{"compound": "delafossite CuFeO2", "space_group": "R-3m", "system": "start: r²SCAN+U", "method": "G0W0@r2SCAN+U", "QP energy gap Eg (G0W0, r2SCAN+U starting point) [eV]": 1.24, "smallest direct QP gap between same-spin bands from one-shot GW on r2SCAN+U [eV]": 1.39, "conduction band edge spin splitting (G0W0 on r2SCAN+U) [eV]": 0.00, "quasiparticle spin splitting of the VB edge in r²SCAN+U-based G_0W_0 [eV]": 0.00, "observed": "band gap 1.5 eV (p-type)"}